Computed values

Q: What does PBE give for MoP (P-6m2) (at 4.5 GPa)?
A: The density of states within about 0.2 eV of the Fermi level is 0.388 states/eV per atom, the mean Fermi velocity is 6.217 10⁵ m/s, the Drude plasma energy (mean over directions) is 5.508 eV, the Drude plasma energy (in the basal plane) is 5.202 eV, the Drude plasma energy (along c) is 6.075 eV and the resistivity times mean free path, ρλ (mean over directions) is 11.11 10⁻¹⁶ Ω m².

As measured, BN (P63/mmc) has a band gap of 5.9 eV (hexagonal).
Q: What does GW (G0W0@PBE) give for h-BN (P63/mmc) (started as P63/mmc)?
A: The theoretical band gap is 5.12 eV.